Cs2KIrBr6 [Fm-3m] was studied in r²SCAN, where its m<sub>e</sub>* equals 0.66 m_e. Within HSE06, B<sub>12</sub>AsP [R3m] is found to have a computed band-gap energy of 3.30 eV. B2 RuAl [Pm-3m] (ε_[111] = -1.5%, uniaxial) was studied in HSE06 (remark: without LO-TO splitting), where its top zone-centre optical mode equals 340 cm^-1. Within PET-MAD-S 1.6 (machine-learned potential), Pt<sub>7</sub>Al [Fm-3m] is found to have a frequency of the lowest Γ-point optical mode (negative values denote imaginary frequencies) of 34.76 cm^-1. Ga3Al5 [Cmmm] was studied in PET-OMAD-S (machine-learned potential), where its atomic volume equals 16.5 Å3/atom. Within r2SCAN+rVV10, HfFe<sub>4</sub>Pd [F-43m] is found to have an atomic volume of 13.5 Å3/atom. Within optB88-vdW, Pt<sub>3</sub>SeS<sub>5</sub> [R3] is found to have an atomic volume of 19.8 Å3/atom. Within mBEEF, RbAgBr<sub>2</sub> [P4/nmm] is found to have a computed band-gap energy of 2.42 eV. MnCu<sub>8</sub> [I4/mmm] (using the MnPt<sub>8</sub> cell parameters) was studied in HSE06, where its computed band-gap energy equals 0.00 eV. In<sub>3</sub>Al<sub>2</sub>P<sub>5</sub> [I-4m2] was studied in r²SCAN, where its total (electronic + ionic) dielectric constant equals 11.2. Ti<sub>6</sub>AuAs<sub>2</sub> [P-62m] was studied in PET-OMat-S (machine-learned potential) (remark: without LO-TO splitting), where its top zone-centre optical mode equals 283 cm^-1. CdN6 [C2] (at 5 GPa) was studied in r²SCAN, where its atomic volume equals 11.8 Å3/atom. Within PBEsol, ZrAl2Ge [I4/mmm] is found to have a density of states within about 0.2 eV of the Fermi energy of 0.415 states/eV per atom, a mean carrier speed at the Fermi energy of 5.037 10⁵ m/s, a polycrystalline shear modulus in the Voigt-Reuss-Hill approximation of 73.62 GPa, a Hill Young's modulus E<sub>H</sub> of 181.5 GPa, a single-crystal elastic constant C11 of 206.2 GPa and a single-crystal elastic constant C12 of 110.4 GPa. In6AlAs6Bi [R3m] was studied in PET-MAD-S 1.6 (machine-learned potential), where its compression modulus equals 53 GPa. CrCo3 [Pm-3m] was studied in rVV10 (remark: without LO-TO splitting), where its top zone-centre optical mode equals 261 cm^-1. Ru<sub>6</sub>GeSi<sub>2</sub> [P-62m] (using the Pd<sub>6</sub>GeSi<sub>2</sub> cell parameters) was studied in HSE06, where its density of states within about 0.2 eV of the Fermi energy equals 0.510 states/eV per atom, its spin polarization near E<sub>F</sub> equals -20.07 % and its largest local magnetic moment (spin contribution) equals 1.059 Bohr magnetons. Hg<sub>2</sub>Ag<sub>3</sub> [C2/m] was studied in HSE06, where its formation energy per atom equals 0.00 eV/atom. HfTa2N [P4/nmm] was studied in MACE-MPA-0 (machine-learned potential), where its compression modulus equals 224 GPa. MgZnO2 [P4/mmm] (-3% uniaxial strain along [110]) was studied in r²SCAN, where its strain energy equals 6.192 meV per atom and its uniaxial stress σ (positive in tension) equals -7.276 GPa. Bi2Te3-type In<sub>2</sub>Te<sub>3</sub> (uniaxial ε_[0001] = +2.4%, ε<sub>⊥</sub> = 0) was studied in HSE06+D3(BJ), where its density of states within about 0.2 eV of the Fermi energy equals 0.167 states/eV per atom, its strain energy equals 2.979 meV per atom and its uniaxial stress σ (positive in tension) equals 1.256 GPa. InGa3P2As2 [Pm] was studied in PBEsol, where its formation energy per atom equals -0.28 eV/atom. Within MN12-L, IrRhCuGa [F-43m] is found to have a computed band-gap energy of 0.00 eV. Sr3VO4 [P2/c] was studied in HSE06, where its formation energy per atom equals -2.58 eV/atom. VIr<sub>2</sub>Zn [P4/mmm] (+1% (001) biaxial strain) was studied in r²SCAN, where its atomic volume equals 13.8 Å3/atom. LaYOs4 [F-43m] was studied in r²SCAN, where its density of states within about 0.2 eV of the Fermi energy equals 1.079 states/eV per atom, its direction-averaged Drude plasma frequency equals 4.257 eV and its orientationally averaged ρλ figure of merit equals 10.37 10⁻¹⁶ Ω m². Rb<sub>2</sub>H<sub>2</sub>Te [C2/c] was studied in PBEsol, where its m<sub>e</sub>* equals 0.89 m_e. La2ZnAgGe2 [P-6m2] was studied in r2SCAN+SOC, where its atomic volume equals 23.8 Å3/atom. 4H-Ag [P6<sub>3</sub>/mmc] (+1% (0001) biaxial strain) was studied in HSE06, where its computed band-gap energy equals 0.00 eV. Measurements on unstrained Ag (Fm-3m) find a band gap of 0 eV (a metal, no gap). AgBrCl [P2/m] was studied in rVV10, where its cell parameter a equals 6.811 Å, its length of lattice vector b equals 3.739 Å, its lattice parameter c equals 6.841 Å, its D<sub>calc</sub> equals 4.693 g/cm3, its average distance from each atom to its closest neighbor equals 2.582 Å and its Ag–neighbour distance averaged over the 4 closest atoms equals 2.582 Å. PdAu<sub>5</sub> [Cmmm] was studied in HSE06, where its density of states within about 0.2 eV of the Fermi energy equals 0.234 states/eV per atom. Within LDA, RbClF<sub>2</sub> [R-3m] (remark: doubtful: it includes the strain energy of another functional's geometry) is found to have a formation energy per atom of -1.89 eV/atom. Within PBEsol, Sr<sub>4</sub>Zr<sub>3</sub>PbO<sub>12</sub> [Im-3m] is found to have a frequency of the lowest Γ-point optical mode (negative values denote imaginary frequencies) of -176.7 cm^-1, an average high-frequency dielectric constant of 4.701, a directionally averaged long-wavelength refractive index of 2.168 and an optical anisotropy Δn (n<sub>e</sub> − n<sub>o</sub>) of 0.000.